Calculated properties

Hf2MgN3 [No. 164]
functional: r2SCAN meta-GGA
reflectance difference between polarizations at 633 nm: 26 points
average interband ε2 from 800 to 2500 nm: 0.1
spectrally averaged (700–1350 nm) volume-normalised absorption of a small nanosphere in water: 16.4 μm² per μm³
spectrally averaged (400–700 nm) volume-normalised absorption of a small nanosphere in water: 18.0 μm² per μm³

Cs2SnBr2Cl4 [I4/mmm]
functional: G0W0 with spin-orbit coupling
calculated electronic band gap: 4.7 eV

O6Si2W [No. 15]
functional: r²SCAN+U
remark: without scattering by spins
κph,a (300 K, r2SCAN+U BTE): 5.39 W/(m·K)
lattice thermal conductivity along the b axis at 300 K (BTE, r2SCAN+U): 4.22 W/(m·K)
c-axis lattice thermal conductivity at 300 K from the Boltzmann transport equation with r2SCAN+U: 7.71 W/(m·K)
maximum directional κL at 300 K from the r2SCAN+U phonon Boltzmann transport equation: 7.71 W/(m·K)
r2SCAN+U BTE mean phonon thermal conductivity at 300 K neglecting phonon-isotope scattering: 5.70 W/(m·K)

Ag6Cd3Sb4Se9S3 [R3]
functional: r2SCAN meta-GGA
D_calc: 6.11 g/cm^3
formation energy with respect to competing phases: 73 meV atom⁻¹
atomisation energy per atom: 2.78 eV per atom